[PBEsol] TlZnSbBr6 (P312): hole mass (harmonic mean over directions) = 2.481 m_e, shear modulus (Hill average) = 6.18 GPa, Young's modulus (Hill average) = 16.61 GPa, elastic constant C11 = 34.09 GPa, elastic constant C12 = 20.02 GPa